Calculated properties

LaYCu2O2S2 (P4mm) / r2SCAN / nearest neighbours (Y–O): 2.23 Å / nearest neighbours (La–O): 2.36 Å / nearest neighbours (Cu–S): 2.37 Å
intermetallic Mg5Pd2Ga5 (C2/m) / r2SCAN / nearest neighbours (Ga–Ga): 2.52 Å / nearest neighbours (Pd–Ga): 2.53 Å / nearest neighbours (Mg–Pd): 2.72 Å
Rb3SiS3 (C2/m) / r²SCAN+rVV10 / nearest neighbours (Si–S): 2.15 Å / nearest neighbours (Rb–S): 3.26 Å
intermetallic Ba2MgAg2 (C2/m) / r2SCAN / nearest neighbours (Ag–Ag): 2.88 Å / nearest neighbours (Mg–Ag): 2.90 Å / nearest neighbours (Ba–Ag): 3.41 Å
intermetallic TiRuSn (Pnma) / r2SCAN / nearest neighbours (Ti–Ru): 2.55 Å / nearest neighbours (Ru–Sn): 2.67 Å
intermetallic YbSn (P4/mmm) / r2SCAN / nearest neighbours (Yb–Sn): 3.29 Å
NaBiIn2Cl6 (P21/c) / r²SCAN+rVV10 / nearest neighbours (Bi–Cl): 2.71 Å / nearest neighbours (Na–Cl): 2.74 Å / nearest neighbours (In–Cl): 3.07 Å
strontium vanadium molybdenum oxide Sr2VMoO6 (Cmmm) / r²SCAN+U / nearest neighbours (V–O): 1.86 Å / nearest neighbours (Mo–O): 1.95 Å / nearest neighbours (Sr–O): 2.77 Å
KZrF5 (P-1) / r2SCAN / nearest neighbours (Zr–F): 1.97 Å / nearest neighbours (K–F): 2.57 Å
intermetallic Ca3Pd5Al6 (Pmmn) / r2SCAN / nearest neighbours (Pd–Al): 2.54 Å / nearest neighbours (Ca–Pd): 2.99 Å / nearest neighbours (Ca–Al): 3.00 Å
barium magnesium mercury fluoride BaMgHgF6 (Imma) / r2SCAN / nearest neighbours (Mg–F): 1.96 Å / nearest neighbours (Hg–F): 2.27 Å / nearest neighbours (Ba–F): 2.68 Å
niobium copper silicide Nb4CuSi (P4/mcc) / r2SCAN / nearest neighbours (Cu–Cu): 2.51 Å / nearest neighbours (Si–Si): 2.51 Å / nearest neighbours (Nb–Si): 2.65 Å
TiVCu (P4/nmm) / r2SCAN / nearest neighbours (Cu–Cu): 2.54 Å / nearest neighbours (V–V): 2.60 Å / nearest neighbours (Ti–Cu): 2.63 Å
cesium magnesium zinc arsenide Cs2MgZnAs2 (Ibam) / r²SCAN+rVV10 / nearest neighbours (Zn–As): 2.62 Å / nearest neighbours (Mg–As): 2.70 Å / nearest neighbours (Cs–As): 3.48 Å
C12H13NO2 (P21) / r²SCAN+rVV10 / nearest neighbours (C–H): 1.08 Å / nearest neighbours (C–O): 1.21 Å / nearest neighbours (C–C): 1.39 Å / nearest neighbours (C–N): 1.40 Å
Mg2Ir5GeB2 (P4/mbm) / r2SCAN / nearest neighbours (Ir–B): 2.17 Å / nearest neighbours (Ir–Ge): 2.57 Å / nearest neighbours (Mg–B): 2.66 Å
magnesium niobium sulfide MgNb4S8 (P6_3/mmc) / r2SCAN / nearest neighbours (Nb–S): 2.45 Å / nearest neighbours (Mg–S): 2.57 Å
sodium strontium cerium oxide Na2SrCeO4 (P2/m) / r2SCAN / nearest neighbours (Ce–O): 2.18 Å / nearest neighbours (Na–O): 2.48 Å / nearest neighbours (Sr–O): 2.48 Å
intermetallic TaNbW2 (P4/mmm) / r2SCAN / nearest neighbours (Nb–W): 2.79 Å / nearest neighbours (Ta–W): 2.80 Å
Cs3LiCe2Te6 (C2/m) / r²SCAN+rVV10 / nearest neighbours (Ce–Te): 3.09 Å / nearest neighbours (Li–Te): 3.14 Å / nearest neighbours (Cs–Te): 3.77 Å
ZrRuPdIn (F-43m) / r2SCAN / nearest neighbours (Ru–In): 2.82 Å / nearest neighbours (Zr–Pd): 2.82 Å / nearest neighbours (Zr–Ru): 2.82 Å
C10H7Br2NO3S (P-1) / r²SCAN+rVV10 / nearest neighbours (C–H): 1.09 Å / nearest neighbours (C–O): 1.20 Å / nearest neighbours (C–C): 1.36 Å / nearest neighbours (C–N): 1.42 Å / nearest neighbours (C–S): 1.72 Å / nearest neighbours (C–Br): 1.85 Å
hafnium vanadium aluminum carbide Hf4V2Al3C3 (C2/c) / r2SCAN / nearest neighbours (V–C): 2.06 Å / nearest neighbours (Hf–C): 2.23 Å / nearest neighbours (Al–Al): 2.73 Å
palladium plutonium oxide PdPuO4 (P2_1/c) / r²SCAN+U / nearest neighbours (Pd–O): 2.00 Å / nearest neighbours (Pu–O): 2.05 Å